First-principles data

HSE06 run on wurtzite ZnO (P63mc), Ag on Zn's site next to N on O's site, charge 0, spin 1, about C1 symmetry, nucleus: Zn with 3 O at 1.95 to 1.98 Å and 1 N at 1.98 Å, 1.98 Å from the atom with the most spin (remark: the ground state is unsure; the sign means little, as η is near 1) finished: zinc-67 nuclear quadrupole coupling constant (NQCC) = 5.39 MHz, electric field gradient asymmetry parameter = 0.96